Cu2HgSiS3Se in Cm by LDA => computed smallest valence-to-conduction band gap at the same k-point 0.451 eV
tetragonal KMn2S2 in I4/mmm by r²SCAN => cell volume per atom 18.1 Å³/atom
rhombohedral CaCdPH in R-3m by GGA-PBEsol => compression modulus 56 GPa
hexagonal TiVAs in P-62m by r²SCAN => net magnetic moment μ 0.43 μB per atom